{"formula": "cubic Y2O3", "sg": "Ia-3", "case": "N on O's site next to Si on Y's site, charge -2, on the Y site with 6 O at 2.25 to 2.33 Å, atom: Y with 5 O at 2.24 to 2.38 Å, 1 N at 2.40 Å and 1 Si at 2.89 Å, 2.4 Å from the defect", "xc": "PBEsol ΔSCF on r²SCAN geometries", "remark": "such values missed their lab check, which had only other elements", "ΔE_B(Y 3d) relative to the same site in the perfect lattice [eV]": -1.05, "Y 3d core-level binding energy shift relative to the average over Y sites in the perfect crystal [eV]": -1.07}